First-principles data

With DFT-HSE06, we obtain for Ta2CoRu5 in I4/mmm (pressure: 1.5 GPa) a lowest ω_opt(Γ) (< 0 if imaginary) of 72.60 cm⁻¹. Calculations on KGaPH in P3m1 with DFT-PBEsol yield an average electron effective mass of 0.15 m_0. Calculations on ordered Mg0.875Zn0.125O in R-3m with sX-LDA yield a calculated minimum vertical band gap of 5.366 eV. Calculations on BaPt2B2C in I4/mmm with PET-OMat-S (machine-learned potential) yield an E_f of -0.37 eV/atom. With DFT-HSE06, we obtain for CaTlSbBr2Cl4 in C2 (uniaxial strain ε = +3% along [001]) a calculated VBM–CBM gap of 3.66 eV. Calculations on ordered PtAl0.25Ga0.75 in Im-3m with DFT-PBEsol yield an E_f of -0.60 eV/atom. Calculations on Ba2RhPd in R3m (+2.25% strain along [1-100], no Poisson relaxation) with DFT-r2SCAN (remark: without LO-TO splitting) yield an ω_max(Γ) of 196 cm⁻¹. With DFT-PBEsol, we obtain for TaNbCo6 in Fm-3m an E_f of -0.24 eV/atom. Calculations on BeZnSe2 in Pmn21 with PET-MAD-S 1.6 (machine-learned potential) yield an average volume per atom of 19.8 Å³ per atom. Calculations on ZrIrCoAl in F-43m with DFT-PBEsol yield an average volume per atom of 14.7 Å³ per atom. Calculations on Ti3Sn2S5Se5 in P3m1 with OFR2 yield a density of states within about 0.4 eV of the Fermi energy of 0.254 states/eV per atom. With TASK, we obtain for Ba4Li3AgSb4 in Imm2 (remark: doubtful) an average electron effective mass of 0.31 m_0. Calculations on MgNiO2 in Pmmm (-4.5% uniaxial strain along [001]) with AM05 yield a magnetic moment per atom of 0.00 μB/atom. Calculations on LaCuAl2Ga in I4mm with MACE-MPA-0 (machine-learned potential) yield an average volume per atom of 19.6 Å³ per atom. Calculations on BeZnO2 in I-42d (under biaxial strain of +1.5% in the (100) plane, other dimensions fixed) with DFT-r2SCAN yield an energy relative to the unstrained structure of 4.576 meV per atom and an average in-plane normal stress (+ tensile, − compressive) of 5.532 GPa. Calculations on CuAl2AsS2 in I-4m2 (constrained to the CuAl2AsSe2 lattice) with GW (G₀W₀@r²SCAN) yield a calculated minimum vertical band gap of 1.385 eV.